DFT-HSE06 gives Ba on Cu's site in BaCu6Ge2S8 (Pbcm) (site 8e at 0.44 0.59 0.55) a (+1/-1) defect level above the top of the valence band of 1.66 eV and a (+1/-1) defect level below the bottom of the conduction band of 0.43 eV.